DFT results

In2Ga3N3As2 (Cm) | r²SCAN | formation energy -0.19 eV/atom
Ta₅Ru₆Ni (Immm, no. 71) | BEEF-vdW (remark: doubtful: it includes the strain energy of another functional's geometry) | formation energy -0.32 eV/atom